First-principles data

rev-vdW-DF2 run on atomic N on Al–Co-terminated CoAl(110) in the presence of 5.5 adsorbed Al(CH₃) per nm², 0.91 nm² cell finished: shortest adsorbate-to-substrate N–Co bond distance = 1.76 Å, shortest adsorbate-to-substrate N–Al bond distance = 1.99 Å